Calculations on rhombohedral intermetallic Rb2BiPb3 [R-3m] with revPBE yield a formation energy from the elements of -0.27 eV atom⁻¹.

With DFT-PBE, we obtain for monoclinic intermetallic RhCu2Al6 [C2/m] (+1% uniaxial strain along [100]) a cell length a of 8.261 Å, a b-axis lattice constant of 5.913 Å, a lattice constant c of 6.601 Å, a mass density of 4.337 g/cc, an avg. NN distance rNN of 2.509 Å and a d_min(Al–first shell) of 2.494 Å.

With HSE06@PBE, we obtain for monoclinic Pb4 S1 Se2 Te1 [Pm] a calculated electronic band gap of 0.34 eV.

With DFT-PBE, we obtain for rhombohedral lithium tantalum niobium oxide Li2TaNbO6 [R-3] a softest optical mode frequency at q = 0 (negative if unstable) of -113.8 cm⁻¹, a relative permittivity εr (electronic contribution, averaged over directions) of 5.875, a n∞ (orientational average) of 2.424 and an extraordinary minus ordinary refractive index of 0.113.

With DFT-PBEsol, we obtain for monoclinic ruthenium cobalt silicide RuCoSi2 [P21] a mass density of 7.558 g/cc, an avg. NN distance rNN of 2.324 Å, a cell length a of 4.560 Å, a b-axis lattice constant of 4.560 Å, a lattice constant c of 4.567 Å and a conventional-cell β of 90.21 deg.

Calculations on rhombohedral B2 Ca1 Mn2 O7 [R32] with PBE+U yield a formation energy from the elements of -2.52 eV atom⁻¹.

With DFT-PBE, we obtain for a 2D form of cadmium chloride CdCl2 (+3% uniaxial strain in its plane, at right angles to a shortest lattice vector, other dimensions held) an EA of 4.26 eV.

Calculations on monoclinic C4 Ge2 Si5 Sn1 [Cm] with SevenNet-l3i5 (machine-learned potential) yield a formation energy from the elements of 0.28 eV atom⁻¹.

Calculations on Zn2SSe [R-3m] with DFT-PBE yield a mean density of states in a window of roughly ±0.2 eV centred on EF of 0.207 states/eV per atom and an avg. Fermi velocity vF of 3.955 10⁵ m/s.

Calculations on a 2D form of Sc2 Se1 Te2 with DFT-HSE06 (remark: doubtful) yield an ionization potential of 5.71 eV.

With CHGNet 0.3.0 (machine-learned potential), we obtain for BaSrTi2O6 [Fm-3m] (-1.5% uniaxial strain along [111]) an energy relative to the unstrained structure of 2.007 meV per atom and a uniaxial tensile stress (negative in compression) of -3.345 GPa.

With MACE-MPA-0 (machine-learned potential), we obtain for Hg3SiTe [Pmmm] an arithmetic mean of the Voigt and Reuss shear moduli of 9.79 GPa and a Young's modulus (Voigt–Reuss–Hill average) of 26.71 GPa.

With revTPSS, we obtain for orthorhombic cadmium tin copper oxide CdSnCuO3 [Pmm2] a cell volume per atom of 17.8 Å^3/atom.

With DFT-PBE, we obtain for trigonal scandium lutetium oxide ScLuO3 [P3m1] a cell volume per atom of 12.2 Å^3/atom.

Calculations on GaAlAs2 [P3m1] (at 0.5 GPa) with SevenNet-l3i5 (machine-learned potential) yield a cell volume per atom of 23.5 Å^3/atom.

Calculations on MnNiBi2 [P-3m1] with DFT-r2SCAN (remark: doubtful: it includes the strain energy of another functional's geometry) yield a formation energy from the elements of 0.01 eV atom⁻¹.

Calculations on orthorhombic As1 In2 P1 [Pmn21] (+1.5% shear strain between [010] and [001]) with DFT (LDA) yield a calculated electronic band gap of 0.00 eV.

Calculations on Ca2Mg4PBi3 [P3m1] with DFT-r2SCAN yield an average electron effective mass of 0.47 m0.

With DFT-PBE, we obtain for a sheet of CuAlAsI (+1.2% biaxial strain in its plane) a calculated electronic band gap of 0.00 eV.

Calculations on a 2D form of Bi4 Ge1 Sn1 Te8 with DFT-PBEsol yield an EA of 4.35 eV.

With DFT-PBEsol, we obtain for rhombohedral gallium aluminum oxide GaAlO3 [R32] (-3.6% biaxial strain in the (11-20) plane, other dimensions held) (remark: doubtful) a hole effective mass (harmonic mean over directions) of 1.520 m0.

With DFT-PBE, we obtain for hexagonal tantalum titanium carbide TaTiC2 [P-6m2] a mean density of states in a window of roughly ±0.4 eV centred on EF of 0.478 states/eV per atom.

Calculations on orthorhombic Ge1 Se4 Te1 [Cmmm] (at 1.5 GPa) with PET-OMat-S (machine-learned potential) yield a cell volume per atom of 26.8 Å^3/atom.

With DFT-PBEsol, we obtain for monoclinic Pb5 Se4 Te1 [C2/m] a formation energy from the elements of -0.49 eV atom⁻¹.